DFT results

Crystal  Space group  Case  Theory  Result
cubic AgCr₂S₄  Fd3̄m  ferromagnetic alignment  mBEEF  largest single-site spin moment (m_max) 3.049 μB
LN-type SnZnO₃  -  -  BEEF-vdW  effective mass of electrons 0.17 mₑ